cubic Sc2O3 in No. 206, Pt dopant on a Sc site, at the 24d position, 6 × O at ⟨d⟩ = 2.12 Å by DD-RSH-CAM -> distance between Pt and its nearest neighbor O in the +3 charge state 1.91 Å, Pt displacement from the ideal lattice site, charge state +3 0.05 Å, distance between Pt and its nearest neighbor O in the +2 charge state 1.96 Å, Pt displacement from the ideal lattice site, charge state +2 0.02 Å, distance between Pt and its nearest neighbor O in the +1 charge state 2.02 Å, Pt displacement from the ideal lattice site, charge state +1 0.06 Å
tetragonal perovskite BaTiO3, Pt dopant on a Ba site by HSE (remark: the perfect host is probably unstable at 0 K) -> distance between Pt and its nearest neighbor O in the 0 charge state 2.02 Å, Pt displacement from the ideal lattice site, charge state 0 1.60 Å
ZrSiO4 in I41/amd, interstitial Pt by HSE -> distance between Pt and its nearest neighbor O in the +4 charge state 1.98 Å, distance between Pt and its nearest neighbor O in the +3 charge state 1.97 Å, distance between Pt and its nearest neighbor O in the +2 charge state 1.96 Å, distance between Pt and its nearest neighbor O in the +1 charge state 2.00 Å, distance between Pt and its nearest neighbor O in the 0 charge state 1.99 Å, distance between Pt and its nearest neighbor Si in the -2 charge state 2.21 Å